First-principles data

C dangling bond (backed by three Si, a C adatom over a second-layer C) with added H near the interface of nitrided SiO2 on the polar faces of 4H-SiC, 0.4 Å into nitrided a-SiO2 from interface 1 (Si-face 4H-SiC(0001)/SiO2) | DFT-r2SCAN (remark: one site in one model; this method missed its lab check) | relaxed C-H bond length, charge 0: 1.090 Å | ωe of the C-H stretch, charge state 0: 3100 cm-1 | anharmonic ν(C-H), q = 0: 2977 cm-1 | harmonic C-D stretch wavenumber at charge state 0: 2276 cm-1 | anharmonic C-D stretch wavenumber at charge state 0: 2209 cm-1